Calculated properties

One N2 molecule in amorphous SnO2 (at one cell's lowest site, centred 2.13 Å from the nearest atom of the undisturbed glass, closest contact N to Sn 2.26 Å, at rest) was studied in r2SCAN+rVV10 (remark: a learned potential made the glass; for the intact gas, which may also react with the glass), where its guest harm. vib. freq. (highest, glass fixed) equals 2480 cm^-1, its harmonic vibrational frequency of the guest's 2nd highest mode with the glass atoms frozen equals 380 cm^-1, its 3rd largest harmonic wavenumber of the guest species with the host immobilized equals 330 cm^-1, its 4th highest harmonic normal-mode frequency of the gas species with the glass network fixed equals 300 cm^-1, its 5th highest harmonic normal-mode frequency of the gas species with the glass network fixed equals 230 cm^-1 and its 6th highest harmonic normal-mode frequency of the gas species with the glass network fixed equals 200 cm^-1.